molybdenum ditelluride (MoTe₂), nanosheet, 180°-twisted bilayer with Te in the hollow position by DFT-LDA -> ionization potential 5.11 eV
zinc-blende gallium antimonide (space group F-43m) by r2SCAN meta-GGA -> volume 28.9 Å³ per atom
ordered W₀.₅Mo₀.₅S₂ (space group P-6m2) by PBE+D3(BJ) -> highest zone-centre vibration of the computed cell 467.1 cm⁻¹
PbTiN₂ (space group Ima2) by DFT (PBEsol) -> energy of formation -0.66 eV per atom
Ba₂AsPBr₂ (space group Pc), superlattice period 2 + 2 by DFT (PBEsol) -> density 4.628 g/cm³, mean distance to the nearest neighbour 2.783 Å, lattice constant a 9.557 Å, lattice constant b 4.863 Å, lattice constant c 9.390 Å, β of the conventional cell 117.3 °
vanadium ditelluride (VTe₂), nanosheet, bilayer, one layer rotated by 180°, Te directly above V by DFT-LDA -> net moment 0.26 μB per atom
VSSe, sheet, two layers, parallel, Se over S by PBE+D3(BJ) (remark: doubtful) -> work function 5.48 eV
SnMgSiGeN₄ (space group Cm), superlattice period 1 + 1 by PET-OMAD-S (machine-learned potential) -> energy of formation -0.51 eV per atom
Cu₄CoNiSn₂ (space group C2/m), superlattice period 2 + 2 by DFT-LDA -> density of states within about 0.4 eV of the Fermi level 0.561 states/eV per atom
WGeSi (space group I4mm) by DFT (PBEsol) -> volume 14.1 Å³ per atom
La₃Lu (space group Imm2) by DFT (PBEsol) -> volume 32.9 Å³ per atom
bismuth telluride (Bi₂Te₃), nanosheet, two stacked monolayers, same orientation, tellurium above deeper-lying tellurium by DFT-LDA -> ionization potential 5.20 eV
CuRuRhNiAl4 (space group Pmm2), 1 + 1 superlattice by DFT (PBEsol) -> energy of formation -0.67 eV per atom
GaAlBiSb (space group P3m1), superlattice period 1 + 1 by PET-OMat-S (machine-learned potential) -> volume 31.9 Å³ per atom
SnO2, sheet, two layers, turned 180°, O over Sn by SevenNet-l3i5+D3(BJ) (machine-learned potential) -> binding energy of the two layers 0.317 J/m²
ordered SnTe₀.₅S₁.₅ (space group C2) by DFT (PBEsol) (remark: doubtful) -> hole mass (harmonic mean over directions) 0.477 m_e
LaTeF (space group P63mc) by r2SCAN meta-GGA -> hole mass (harmonic mean over directions) 0.921 m_e
BiSbSe₂Te, nanosheet, parallel-stacked bilayer, Se on top of Bi by rVV10 -> binding energy of the two layers 0.353 J/m²
MoSTe, nanosheet, parallel-stacked bilayer, Te on top of Mo by CHGNet 0.3.0+D3(BJ) (machine-learned potential) -> binding energy of the two layers 0.658 J/m²
GaAlSe₃ (space group Cc) by DFT (PBE) -> energy of formation -0.71 eV per atom
CoO2, sheet, two layers, parallel, O over Co by DFT-LDA -> net moment 0.29 μB per atom
TaS2, sheet by PBE+D3(BJ) -> energy of formation -1.08 eV per atom
GeSc2Se2Te2, sheet, two layers, turned 180°, Se over Se by rev-vdW-DF2 (remark: doubtful) -> work function 5.40 eV
ordered CdSi₀.₅Ge₀.₅N₂ (space group P3m1), superlattice period 1 + 1 by PET-MAD-S 1.6 (machine-learned potential) -> energy of formation -0.01 eV per atom